Calculated properties

DFT (PBEsol) predicts that the β-germanium nitride (0001) surface in P63/m (7.7-Å-thick slab) has a mean distance to the nearest neighbour of 1.798 Å, a distance between the film's outermost nuclei of 6.851 Å and a shortest distance between two atoms of 1.728 Å.